Within LAK on r²SCAN geometries, 4H-SiC (P63mc) with Ti on 6.25% of the C sites (3.0×10²¹ cm⁻³) (periodic array of neutral dopants, site beside 4 Si (quasi-cubic), at the undoped r2SCAN lattice, site symmetry m, no spin-orbit coupling) (remark: not checked against measurements; the structure may be peculiar to so small a cell) is found to have a calculated mean energy of the third-lowest impurity band in the gap (above the valence band edge) of 2.37 eV, a calculated bottom of the third-lowest impurity band in the gap (above the valence band edge) of 1.95 eV, a calculated top of the third-lowest impurity band in the gap (above the valence band edge) of 2.74 eV, a filling of the third-lowest impurity band in the gap of 100 %, a share on Ti of the third-lowest impurity band in the gap of 56 % and a share on Ti's neighbors of the third-lowest impurity band in the gap of 20 %.